the reaction SiH3OCH(CH2N(CH3)2)(CH3)* → SiH2OCH(CH2N(CH3)2)(CH3)* + H* on Si-terminated NiSi2(111) by optB88-vdW//rev-vdW-DF2 (remark: not checked against measurements) → reaction energy at infinite separation of the adsorbed species -0.84 eV
F-terminated β-Ga2O3(010) (11.6 F/nm²), reaction Ga* + 3 F* + 3 C2H6(g) → Ga vacancy + Ga(C2H5)3(g) + 3 HF(g) at a top Ga atom (originally bonded to 3 F and 2 O), lateral cell area of 1.37 nm² by rev-vdW-DF2//r2SCAN+rVV10 (remark: r2SCAN+rVV10 missed its lab check on which materials etch; the surface is metastable, as it has a lower form) → energy of the overall reaction per atom removed 6.97 eV